CaIn2Sb (P4/mmm) by r²SCAN+rVV10 => ΔHf -0.50 eV/atom